With r2SCAN+rVV10, we obtain for Br8 Hg2 Sn1 in C2/m a shortest Hg–Br distance of 2.45 Å and a shortest Sn–Br distance of 2.61 Å.
With r²SCAN, we obtain for Al2 In3 La3 in Cmcm a shortest In–Al distance of 2.81 Å and a shortest La–In distance of 3.36 Å.